First-principles data

crystal, space group, case, method, remark, result
luberoite (Pt5Se4), -, dilute-limit Cu incorporation, r2SCAN, it replaces Pt, dissolution energy at saturation 0.68 eV; solute relaxation volume -1.7 Å³ per solute atom
S2Sc4Se, "R-3m, #166", dilute-limit Mn incorporation, r2SCAN, it replaces S, dissolution energy at saturation 0.99 eV; solute relaxation volume 4.6 Å³ per solute atom; solute magnetic moment 3.5 μB
titanium diantimonide, "I4/mcm, #140", dilute-limit Si incorporation, r2SCAN, it replaces Sb, dissolution energy at saturation 1.11 eV; solute relaxation volume -8.4 Å³ per solute atom
NiBi, Cmcm, dilute Sn solute, r2SCAN, it replaces Bi, dissolution energy at saturation 0.17 eV; solute relaxation volume -4.5 Å³ per solute atom